Simulation summary

Compound	Space group	System	Functional	Remark	Result
ferroelectric LiTaO3	R3c	Sr on Li's site	r²SCAN	-	d_min(Sr–O), q = +1 2.28 angstrom; displacement of Sr from the lattice site in charge state +1 0.49 angstrom
tetragonal perovskite lead titanate	-	strontium on the titanium site (Sr_Ti)	r²SCAN	this charge state isn't settled	d_min(Sr–O), q = 0 2.33 angstrom; displacement of Sr from the lattice site in charge state 0 0.21 angstrom; d_min(Sr–O), q = -2 2.28 angstrom; displacement of Sr from the lattice site in charge state -2 0.22 angstrom